DFT results

With DFT (r2SCAN), we obtain for Ca2Au5Si (I4mm) an absorptive part of the interband relative permittivity at 3 eV of 4.9 and an absorptive part of the interband relative permittivity at 5 eV of 4.8.
With DFT (r2SCAN), we obtain for TiCu4ZnGa2 (P4/mmm) an absorptive part of the interband relative permittivity at 0.5 eV of 47, an absorptive part of the interband relative permittivity at 0.75 eV of 39, an absorptive part of the interband relative permittivity at 1 eV of 32, an absorptive part of the interband relative permittivity at 1.25 eV of 32, an absorptive part of the interband relative permittivity at 1.5 eV of 35 and an absorptive part of the interband relative permittivity at 2 eV of 25.
With DFT (r2SCAN), we obtain for C36 TaZn2 an absorptive part of the interband relative permittivity at 0.5 eV of 66, an absorptive part of the interband relative permittivity at 0.75 eV of 50, an absorptive part of the interband relative permittivity at 1 eV of 48, an absorptive part of the interband relative permittivity at 1.25 eV of 35, an absorptive part of the interband relative permittivity at 1.5 eV of 33 and an absorptive part of the interband relative permittivity at 2 eV of 18.
Calculations on SrRh3Cu2 (P6/mmm, hexagonal) with DFT (r2SCAN) yield an absorptive part of the interband relative permittivity at 0.5 eV of 83, an absorptive part of the interband relative permittivity at 0.75 eV of 80, an absorptive part of the interband relative permittivity at 1 eV of 46, an absorptive part of the interband relative permittivity at 1.25 eV of 47, an absorptive part of the interband relative permittivity at 1.5 eV of 35 and an absorptive part of the interband relative permittivity at 2 eV of 23.
Calculations on LaRe4GeSi (Amm2, orthorhombic) with DFT (r2SCAN) yield an absorptive part of the interband relative permittivity at 3 eV of 22 and an absorptive part of the interband relative permittivity at 5 eV of 15.
With DFT (r2SCAN), we obtain for LaNiRh (Imma, orthorhombic) an absorptive part of the interband relative permittivity at 0.5 eV of 43, an absorptive part of the interband relative permittivity at 0.75 eV of 39, an absorptive part of the interband relative permittivity at 1 eV of 41, an absorptive part of the interband relative permittivity at 1.25 eV of 45, an absorptive part of the interband relative permittivity at 1.5 eV of 37 and an absorptive part of the interband relative permittivity at 2 eV of 21.
With DFT (r2SCAN), we obtain for Pt2HfGe (Cmcm, orthorhombic) an absorptive part of the interband relative permittivity at 3 eV of 16 and an absorptive part of the interband relative permittivity at 5 eV of 10.
With DFT (r2SCAN), we obtain for Mg5Zn (Amm2, orthorhombic) an absorptive part of the interband relative permittivity at 3 eV of 2.8 and an absorptive part of the interband relative permittivity at 5 eV of 0.55.
With DFT (r2SCAN), we obtain for HfZr2Ru5Si2 (P4/mbm) an absorptive part of the interband relative permittivity at 0.5 eV of 14, an absorptive part of the interband relative permittivity at 0.75 eV of 12, an absorptive part of the interband relative permittivity at 1 eV of 17, an absorptive part of the interband relative permittivity at 1.25 eV of 21, an absorptive part of the interband relative permittivity at 1.5 eV of 24 and an absorptive part of the interband relative permittivity at 2 eV of 25.
With DFT (r2SCAN), we obtain for Ti3ZnO (Cmcm) an absorptive part of the interband relative permittivity at 0.5 eV of 31, an absorptive part of the interband relative permittivity at 0.75 eV of 31, an absorptive part of the interband relative permittivity at 1 eV of 29, an absorptive part of the interband relative permittivity at 1.25 eV of 26, an absorptive part of the interband relative permittivity at 1.5 eV of 26 and an absorptive part of the interband relative permittivity at 2 eV of 22.
With DFT (r2SCAN), we obtain for La3HfP4 (Cmmm, orthorhombic) an absorptive part of the interband relative permittivity at 0.5 eV of 3.2, an absorptive part of the interband relative permittivity at 0.75 eV of 0.74, an absorptive part of the interband relative permittivity at 1 eV of 0.49, an absorptive part of the interband relative permittivity at 1.25 eV of 2.2, an absorptive part of the interband relative permittivity at 1.5 eV of 6.4 and an absorptive part of the interband relative permittivity at 2 eV of 8.5.
Calculations on Pd5Si (C2/m, monoclinic) with DFT (r2SCAN) yield an absorptive part of the interband relative permittivity at 0.5 eV of 81, an absorptive part of the interband relative permittivity at 0.75 eV of 63, an absorptive part of the interband relative permittivity at 1 eV of 48, an absorptive part of the interband relative permittivity at 1.25 eV of 36, an absorptive part of the interband relative permittivity at 1.5 eV of 30 and an absorptive part of the interband relative permittivity at 2 eV of 19.
With DFT (r2SCAN), we obtain for YScCu2Sn2 (P3m1, trigonal) an absorptive part of the interband relative permittivity at 3 eV of 12 and an absorptive part of the interband relative permittivity at 5 eV of 11.
Calculations on La2Ni3PdGe4 (P-4m2, tetragonal) with DFT (r2SCAN) yield an absorptive part of the interband relative permittivity at 0.5 eV of 72, an absorptive part of the interband relative permittivity at 0.75 eV of 39, an absorptive part of the interband relative permittivity at 1 eV of 27, an absorptive part of the interband relative permittivity at 1.25 eV of 22, an absorptive part of the interband relative permittivity at 1.5 eV of 15 and an absorptive part of the interband relative permittivity at 2 eV of 14.
Calculations on CaCu6Sb2 (P4/mmm, tetragonal) with DFT (r2SCAN) yield an absorptive part of the interband relative permittivity at 0.5 eV of 47, an absorptive part of the interband relative permittivity at 0.75 eV of 31, an absorptive part of the interband relative permittivity at 1 eV of 27, an absorptive part of the interband relative permittivity at 1.25 eV of 23, an absorptive part of the interband relative permittivity at 1.5 eV of 16 and an absorptive part of the interband relative permittivity at 2 eV of 11.
Calculations on LaIr6Ge4 (P-6m2, hexagonal) with DFT (r2SCAN) yield an absorptive part of the interband relative permittivity at 0.5 eV of 35, an absorptive part of the interband relative permittivity at 0.75 eV of 36, an absorptive part of the interband relative permittivity at 1 eV of 28, an absorptive part of the interband relative permittivity at 1.25 eV of 26, an absorptive part of the interband relative permittivity at 1.5 eV of 19 and an absorptive part of the interband relative permittivity at 2 eV of 21.
Calculations on Pd3AuB (C2/m, monoclinic) with DFT (r2SCAN) yield an absorptive part of the interband relative permittivity at 3 eV of 8.5 and an absorptive part of the interband relative permittivity at 5 eV of 7.2.
With DFT (r2SCAN), we obtain for WMo2Cr (F-43m, cubic) an absorptive part of the interband relative permittivity at 3 eV of 25 and an absorptive part of the interband relative permittivity at 5 eV of 19.
Calculations on Cu3Ge (Pm-3m) with DFT (r2SCAN) yield an absorptive part of the interband relative permittivity at 3 eV of 8.3 and an absorptive part of the interband relative permittivity at 5 eV of 7.3.
With DFT (r2SCAN), we obtain for CaMg2Ag4Zn (R-3m, rhombohedral) an absorptive part of the interband relative permittivity at 0.5 eV of 93, an absorptive part of the interband relative permittivity at 0.75 eV of 49, an absorptive part of the interband relative permittivity at 1 eV of 28, an absorptive part of the interband relative permittivity at 1.25 eV of 17, an absorptive part of the interband relative permittivity at 1.5 eV of 13 and an absorptive part of the interband relative permittivity at 2 eV of 9.2.
With DFT (r2SCAN), we obtain for HfTi4Ru (C2/m, monoclinic) an absorptive part of the interband relative permittivity at 0.5 eV of 68, an absorptive part of the interband relative permittivity at 0.75 eV of 45, an absorptive part of the interband relative permittivity at 1 eV of 34, an absorptive part of the interband relative permittivity at 1.25 eV of 28, an absorptive part of the interband relative permittivity at 1.5 eV of 29 and an absorptive part of the interband relative permittivity at 2 eV of 27.
Calculations on Sc2Zn3Ga2 (C2/m) with DFT (r2SCAN) yield an absorptive part of the interband relative permittivity at 3 eV of 16 and an absorptive part of the interband relative permittivity at 5 eV of 11.
Calculations on ZrNi9Zn2 (P4/mmm, tetragonal) with DFT (r2SCAN) yield an absorptive part of the interband relative permittivity at 0.5 eV of 73, an absorptive part of the interband relative permittivity at 0.75 eV of 54, an absorptive part of the interband relative permittivity at 1 eV of 45, an absorptive part of the interband relative permittivity at 1.25 eV of 42, an absorptive part of the interband relative permittivity at 1.5 eV of 52 and an absorptive part of the interband relative permittivity at 2 eV of 24.
With DFT (r2SCAN), we obtain for NaAgCl3 (R-3c, rhombohedral) an absorptive part of the interband relative permittivity at 3 eV of 0.50 and an absorptive part of the interband relative permittivity at 5 eV of 0.03.
With DFT (r2SCAN), we obtain for GdCoAl5 (P4/mmm, tetragonal) an absorptive part of the interband relative permittivity at 0.5 eV of 52, an absorptive part of the interband relative permittivity at 0.75 eV of 30, an absorptive part of the interband relative permittivity at 1 eV of 21, an absorptive part of the interband relative permittivity at 1.25 eV of 19, an absorptive part of the interband relative permittivity at 1.5 eV of 20 and an absorptive part of the interband relative permittivity at 2 eV of 18.
With DFT (r2SCAN), we obtain for Ta3WIr4 (Pmmm, orthorhombic) an absorptive part of the interband relative permittivity at 0.5 eV of 62, an absorptive part of the interband relative permittivity at 0.75 eV of 42, an absorptive part of the interband relative permittivity at 1 eV of 30, an absorptive part of the interband relative permittivity at 1.25 eV of 16, an absorptive part of the interband relative permittivity at 1.5 eV of 13 and an absorptive part of the interband relative permittivity at 2 eV of 16.
With DFT (r2SCAN), we obtain for La8AuZn2 (C2/m, monoclinic) an absorptive part of the interband relative permittivity at 3 eV of 8.3 and an absorptive part of the interband relative permittivity at 5 eV of 5.0.
With DFT (r2SCAN), we obtain for KTiS2 (R3m) an absorptive part of the interband relative permittivity at 3 eV of 3.1 and an absorptive part of the interband relative permittivity at 5 eV of 7.6.
Calculations on CoPtTe4 (C2/m, monoclinic) with r2SCAN+rVV10 yield an absorptive part of the interband relative permittivity at 0.5 eV of 20, an absorptive part of the interband relative permittivity at 0.75 eV of 24, an absorptive part of the interband relative permittivity at 1 eV of 27, an absorptive part of the interband relative permittivity at 1.25 eV of 29, an absorptive part of the interband relative permittivity at 1.5 eV of 29 and an absorptive part of the interband relative permittivity at 2 eV of 23.
With DFT (r2SCAN), we obtain for manganese disulfide (Pnnm, orthorhombic) an absorptive part of the interband relative permittivity at 3 eV of 8.7 and an absorptive part of the interband relative permittivity at 5 eV of 5.3.
With DFT (r2SCAN), we obtain for SrMgPdSn2 (I-4m2, tetragonal) an absorptive part of the interband relative permittivity at 0.5 eV of 29, an absorptive part of the interband relative permittivity at 0.75 eV of 26, an absorptive part of the interband relative permittivity at 1 eV of 19, an absorptive part of the interband relative permittivity at 1.25 eV of 12, an absorptive part of the interband relative permittivity at 1.5 eV of 11 and an absorptive part of the interband relative permittivity at 2 eV of 13.
With DFT (r2SCAN), we obtain for Y3Pd2Ge4 (C2/m) an absorptive part of the interband relative permittivity at 0.5 eV of 48, an absorptive part of the interband relative permittivity at 0.75 eV of 31, an absorptive part of the interband relative permittivity at 1 eV of 26, an absorptive part of the interband relative permittivity at 1.25 eV of 21, an absorptive part of the interband relative permittivity at 1.5 eV of 18 and an absorptive part of the interband relative permittivity at 2 eV of 17.